Computed values

Crystal  Case  Theory  Remark  Hf 4f7/2 core-level binding energy (CLBE, from the surface's pre-adsorption vacuum level, aligned to one measured peak) [eV]
HfO2(001) (monoclinic, fluorinated, bridging F: 7.6 nm⁻²)  surface Hf atom (bonded to 4 O and 2 F, and to O of the adsorbate; 1.0 Å below the adsorbate-free surface's top heavy atom) beside intact adsorbed RuO4, adsorption density 0.95 nm⁻²  r²SCAN ΔSCF on r²SCAN+rVV10 geometries  its lab check passed, but had no case like this; one of several forms of this termination; the surface is metastable, as it has a lower form; its calibration, in a metal, may not carry over; less sure for a transition metal in a compound  22.70